Simulation summary

Task: estimate the PBEsol result for Cr5TiSe6 (P-31m) (remark: doubtful).
Answer: volume per atom 17.1 A^3/atom